Crystal; Symmetry; Functional; Result
Mg15CdO16; Cmmm; HSE06; calculated band gap 5.51 eV
(100)-oriented cubic Be15Co8Ti6 surface; Fm-3m; r²SCAN; surface energy 2.33 J/m2